Calculated properties

Within r2SCAN, tetragonal YCoIn₅ in P4/mmm is found to have a ΔEf of -0.31 eV per atom.
Sr2Sn in Pnma was studied in r2SCAN, where its ΔEf equals -0.75 eV per atom.
Zr5Al6 in Cmmm was studied in r2SCAN, where its ΔEf equals -0.53 eV per atom.
Within r2SCAN, rhombohedral Y₂N in R3̄m is found to have a ΔEf of -1.23 eV per atom.
rhombohedral Zn₃Ga₂Se₆ in R3 was studied in r2SCAN, where its ΔEf equals -0.78 eV per atom.
Within r2SCAN, tetragonal YFe₂Si₂ in I4/mmm is found to have a ΔEf of -0.58 eV per atom.
chalcopyrite CuGaTe2 in I-42d was studied in r2SCAN+rVV10, where its ΔEf equals -0.32 eV per atom. Experimentally, CuGaTe2 (I-42d) has a formation enthalpy of -168.2 kJ/mol.
LaI in P63/mmc was studied in r2SCAN, where its ΔEf equals -1.26 eV per atom.